gaseous InC4H13N2 in the saturated vapor over solid In2(C2H7N2)2(Me)4 (C2H7N2 has SMILES CN(C)[NH-]), molecular lattice, sp. gr. P-1, primitive-cell Z = 1, hypothetical packing borrowed from the Ga congener / rev-vdW-DF2 (remark: this method missed its lab check on differences between like compounds; melting and decomposition are ignored; this method overstates metal-organics' vapor pressures, on average over tenfold; the real compound may be bridged, and far less volatile; this functional's sublimation energies depend on the pseudopotentials) / mole fraction at T(P_vap = 1 Torr) 3e-07
cubic Cu [Fm-3m], cleavage along the (310) plane, cleaved between atomic layers spaced 0.56 Å apart / DFT-r2SCAN / decohesion energy without relaxation at a separation of 0.15 Å beyond the equilibrium interplanar spacing 0.098 J/m2 / decohesion energy without relaxation at a separation of 0.3 Å beyond the equilibrium interplanar spacing 0.337 J/m2 / decohesion energy without relaxation at a separation of 0.45 Å beyond the equilibrium interplanar spacing 0.648 J/m2 / decohesion energy without relaxation at a separation of 0.6 Å beyond the equilibrium interplanar spacing 0.990 J/m2 / decohesion energy without relaxation at a separation of 0.8 Å beyond the equilibrium interplanar spacing 1.444 J/m2 / decohesion energy without relaxation at a separation of 1.05 Å beyond the equilibrium interplanar spacing 1.963 J/m2
gas-phase H2 activation by Ir(acac)(CO)2 via oxidative addition to form IrH2(acac)(CO)2, acac: acetylacetonate / ωB97X-D3(BJ) / net atomic charge of Ir in the product from Hirshfeld population analysis 0.15 e
Rh [Fm-3m], B step (close-packed, with a triangular microfacet) on the (111) surface, unreconstructed, one layer high, from the vicinal (553) surface with terraces 10.0 Å wide / r²SCAN+rVV10 on rescaled PBEsol geometries (remark: this method missed its lab check; run without spin, though a magnetic state lies lower) / energy to form one repeat length of step edge 512 meV / step line energy 190.9 meV/Å
periodic (001) heterostructure of alternating B1-phase MgO and BeO layers, 4 and 2 cation planes in turn, stress-free, space group Pmn21, pseudocubic axes a ≤ b / DFT (LDA) (remark: the same calculation in r2SCAN+rVV10 missed its lab check; the rock-salt cell is probably only metastable) / soft TO mode frequency for E ∥ a 382 cm-1 / soft-mode frequency along the b axis 382 cm-1 / soft-mode frequency along the c axis 363 cm-1 / ratio of the soft-mode dielectric strength to the ionic permittivity along a 0.25 / soft-mode share of the b-axis lattice permittivity 0.25 / c-axis soft-mode contribution normalized to the c-axis ionic dielectric constant 0.44
amorphous Al2O3 with 7.2 OH per nm², band of the symmetric C-H stretch of CH3 bonded to Si (3 modes per cell) at the reacting site after the step O-H* + SiMe3(NMe2) → O-SiMe3* + HNMe2, 1.1 nm² cell / r²SCAN+rVV10 (remark: one small patch, and a learned potential made the glass; the product may have lower forms) / ⟨d⟩ of the stretching bonds 1.095 Å / longitudinal interatomic force constant (Cartesian IFC) of the bond 29.8 eV/Å²
cubic InAs [F-43m], interstitial Mo atom (Mo_i) / DFT-HSE06 / minimum Mo–As interatomic distance in charge state +3 2.53 Å / minimum Mo–As interatomic distance in charge state +2 2.59 Å
bare Ru(0001), surface Ru atom (bonded to H and 9 Ru; level with the adsorbate-free surface's top heavy atom; one of 2 alike) beside the adsorbed product of the step Me* → CH2* + H* (earlier: Me is adsorbed alone), coverage 0.99 per nm² / r²SCAN on r²SCAN+rVV10 geometries (remark: the product may have lower forms) / Q_Bader of Ru (ground state) 0.01 e / Bader charge of Ru with the core hole (hole charge included) -0.27 e